First-principles data

Task: estimate the r2SCAN result for Ca6ZrO8 [Cmc21].
Answer: crystallographic density Dx 3.68 g/cm^3, energy above the convex hull of competing phases 68 meV/atom and cohesive energy 6.01 eV per atom

Task: estimate the r2SCAN result for Ba1 Hf6 N9 [P-1].
Answer: crystallographic density Dx 9.37 g/cm^3, energy above the convex hull of competing phases 114 meV/atom and cohesive energy 6.86 eV per atom

Task: estimate the r2SCAN result for Ni16 Si7 Ta3 V3 [Fmm2].
Answer: crystallographic density Dx 8.98 g/cm^3, energy above the convex hull of competing phases -5 meV/atom, cohesive energy 5.55 eV per atom and total density of states (TDOS) at EF 0.47 per eV per atom

Task: estimate the r2SCAN result for O1 Sb2 Sr4 [I-42d].
Answer: crystallographic density Dx 3.57 g/cm^3, energy above the convex hull of competing phases 197 meV/atom and cohesive energy 3.78 eV per atom

Q: What does r2SCAN give for Re2 Ti1 [I4/mmm]?
A: The crystallographic density Dx is 15.63 g/cm^3, the energy above the convex hull of competing phases is 14 meV/atom, the cohesive energy is 6.98 eV per atom and the total density of states (TDOS) at EF is 0.51 per eV per atom.

Task: estimate the r2SCAN+rVV10 result for K2 Pd1 [Fm-3m].
Answer: crystallographic density Dx 2.72 g/cm^3 and cohesive energy 1.95 eV per atom

Q: What does r2SCAN+U+rVV10 give for PbTi3(P2O7)4 [R3]?
A: The crystallographic density Dx is 3.38 g/cm^3 and the energy above the convex hull of competing phases is 36 meV/atom.

Task: estimate the r2SCAN+U result for Ge1 Ni4 O6 [P-3m1].
Answer: crystallographic density Dx 6.23 g/cm^3 and energy above the convex hull of competing phases 1 meV/atom

Q: What does r2SCAN give for Na1 O4 Rb1 Y2 [P63/mmc]?
A: The crystallographic density Dx is 4.70 g/cm^3 and the cohesive energy is 5.64 eV per atom.

Q: What does r2SCAN give for magnesium dichromate [R-3m]?
A: The crystallographic density Dx is 2.18 g/cm^3, the energy above the convex hull of competing phases is 8 meV/atom and the cohesive energy is 4.89 eV per atom.

Task: estimate the r2SCAN+rVV10 result for Ba2Ac3O2N3 [I4/mmm] (no spin).
Answer: crystallographic density Dx 8.15 g/cm^3 and cohesive energy 5.54 eV per atom

Q: What does r2SCAN give for Ba4 O8 Sc3 [I4/mmm]?
A: The crystallographic density Dx is 5.33 g/cm^3, the energy above the convex hull of competing phases is 50 meV/atom and the cohesive energy is 6.10 eV per atom.

Task: estimate the r2SCAN result for Be1 Mg1 O5 Sc2 [Pbam].
Answer: crystallographic density Dx 3.52 g/cm^3, energy above the convex hull of competing phases 54 meV/atom and cohesive energy 6.50 eV per atom

Task: estimate the r2SCAN result for Ba4 Hf2 O11 Sc2 [C2].
Answer: crystallographic density Dx 6.65 g/cm^3, energy above the convex hull of competing phases 23 meV/atom and cohesive energy 6.70 eV per atom

Q: What does r2SCAN+D4 give for hydrogen silsesquioxane [R-3m]?
A: The crystallographic density Dx is 2.09 g/cm^3 and the energy above the convex hull of competing phases is 28 meV/atom.
Experimentally, H2Si2O3 (R-3) has a density of 1.88 g/cm³ (293 K).

Q: What does r2SCAN+rVV10 give for Au2 Ca1 F12 [P-4m2]?
A: The crystallographic density Dx is 4.70 g/cm^3, the energy above the convex hull of competing phases is 34 meV/atom and the cohesive energy is 3.03 eV per atom.

Q: What does r2SCAN give for Si1 Tc3 [P42/n]?
A: The crystallographic density Dx is 9.65 g/cm^3, the energy above the convex hull of competing phases is 24 meV/atom, the cohesive energy is 6.16 eV per atom and the total density of states (TDOS) at EF is 0.70 per eV per atom.
As measured, Si1 Tc3 (phase not stated) has a density of 9.822 g/cm³ (X-ray).

Task: estimate the r2SCAN+D4 result for YZnC6 [P6/mmm].
Answer: crystallographic density Dx 4.13 g/cm^3 and total density of states (TDOS) at EF 0.257 per eV per atom

Task: estimate the rev-vdW-DF2 result for Ta7PdTe [P4/nmm].
Answer: crystallographic density Dx 14.81 g/cm^3, energy above the convex hull of competing phases 13 meV/atom and total density of states (TDOS) at EF 0.83 per eV per atom

Task: estimate the r2SCAN result for Al1 As2 Ga1 Se4 Zn4 [Pm].
Answer: crystallographic density Dx 5.01 g/cm^3, energy above the convex hull of competing phases 10 meV/atom and cohesive energy 3.08 eV per atom

Task: estimate the HSE06 result for pyrochlore holmium titanate.
Answer: crystallographic density Dx 7.06 g/cm^3 and energy above the convex hull of competing phases 9 meV/atom
When Ho2Ti2O7 (Fd-3m) is measured, the density is 6940 kg/m³.

Task: estimate the r2SCAN+rVV10 result for Br24 Cl12 Li1 Sr12 Tl11 [Cm].
Answer: crystallographic density Dx 4.75 g/cm^3, energy above the convex hull of competing phases 59 meV/atom and cohesive energy 3.68 eV per atom

Task: estimate the r2SCAN+rVV10 result for Bi5 Br4 I4 O8 Y3 [Cmm2].
Answer: crystallographic density Dx 6.99 g/cm^3 and cohesive energy 4.44 eV per atom

Task: estimate the r2SCAN result for Na1 Sb1 Zr1 [P4/nmm].
Answer: crystallographic density Dx 4.73 g/cm^3, energy above the convex hull of competing phases 161 meV/atom, cohesive energy 3.65 eV per atom and total density of states (TDOS) at EF 0.67 per eV per atom

Task: estimate the r2SCAN result for O11 Si2 Ti2 Y2 [P21/c].
Answer: crystallographic density Dx 4.20 g/cm^3, energy above the convex hull of competing phases 93 meV/atom and cohesive energy 6.77 eV per atom

Task: estimate the r2SCAN+rVV10 result for Ga7As3O18 [P-1].
Answer: crystallographic density Dx 5.99 g/cm^3, energy above the convex hull of competing phases 40 meV/atom and cohesive energy 4.74 eV per atom

Q: What does r2SCAN give for Ir3 Si2 [P-3m1] (non-spin-polarized)?
A: The crystallographic density Dx is 14.89 g/cm^3, the cohesive energy is 6.82 eV per atom and the total density of states (TDOS) at EF is 0.196 per eV per atom.
Measurements on Ir3 Si2 (hexagonal, P63/mmc) find a density of 15.22 g/cm³.

Task: estimate the r2SCAN+rVV10 result for Cu7 Te6 [P-3m1].
Answer: crystallographic density Dx 7.03 g/cm^3, energy above the convex hull of competing phases 65 meV/atom, cohesive energy 3.39 eV per atom and total density of states (TDOS) at EF 0.61 per eV per atom

Task: estimate the r2SCAN+rVV10 result for Bi2 Pb1 S4 [P-6].
Answer: crystallographic density Dx 7.02 g/cm^3, energy above the convex hull of competing phases 20 meV/atom and cohesive energy 3.41 eV per atom
In experiments on Bi2 Pb1 S4 (galenobismutite, Pnma), the density is 6.9 g/cm³.

Q: What does r2SCAN+D4 give for ZrCl2 [P63/mmc]?
A: The crystallographic density Dx is 4.10 g/cm^3 and the energy above the convex hull of competing phases is -92 meV/atom.

Q: What does r2SCAN give for Cs2 Ga2 Se3 Te1 [P1]?
A: The crystallographic density Dx is 4.32 g/cm^3, the energy above the convex hull of competing phases is 20 meV/atom and the cohesive energy is 3.20 eV per atom.

Q: What does r2SCAN+rVV10 give for Al3 Sb1 Te3 [R3m]?
A: The crystallographic density Dx is 4.55 g/cm^3, the energy above the convex hull of competing phases is 33 meV/atom and the cohesive energy is 3.49 eV per atom.